Computed values

Q: What does r2SCAN on HSE06 geometries give for In on Hf's site in HfO2 in Pca21 (charge +1, spin 1, about C1 symmetry, nucleus: O with 2 Hf at 2.12 to 2.18 Å, 1 In at 2.33 Å and 1 O at 2.42 Å, with the most spin) (remark: a lower, rearranged state exists; the electron may be partly the host's own; in a test radical the isotropic part was over 25% off the all-electron value)?
A: The Fermi contact hyperfine coupling a_iso of ¹⁷O is -39.3 MHz and the electron–nuclear dipolar coupling constant T for ¹⁷O (A∥ = A_iso + 2T) is -47.7 MHz.